First-principles data

Calculations on CsIO3 [R3m, No. 160] ((0001) in-plane biaxial strain of -0.8%) with BLYP yield an electron effective mass of 0.61 m_e. Calculations on scandium iron carbide (ScFeC2) [Amm2, No. 38] ((001) in-plane biaxial strain of -0.8%) with r²SCAN+SOC yield a magnetic moment of 0.3 μB/atom. With HSE12s, we obtain for IrGe [P21/c] a density of states within about 0.2 eV of the Fermi level of 0.047 states/eV per atom. With r²SCAN, we obtain for intermetallic Sr2Ca3Pt2 [C2/m, No. 12] a formation energy of -0.7 eV/atom. Calculations on CuCr2IO6 [R3] with r²SCAN yield a formation energy of -1.2 eV/atom. Calculations on indium gallium telluride (In5GaTe8) [I-4, No. 82] with LDA yield a density of states within about 0.4 eV of the Fermi level of 0.312 states/eV per atom. Calculations on tetragonal SrHfO3 [I4/mcm] (+1.5% uniaxial strain along [110], other dimensions held) with PBEsol (remark: doubtful: two programs disagree under PBEsol) yield a hole mass (harmonic mean over directions) of 2.359 m_e. With HSE06, we obtain for LiCs5SbAs [R3m, No. 160] a formation energy of -0.4 eV/atom.